SrC2N2Te2 (C2/c); HSE06@PBE; computed Eg^dir 3.178 eV
cubic Rb2SiF6 (Fm-3m); HSE06@PBE; computed Eg^dir 9.154 eV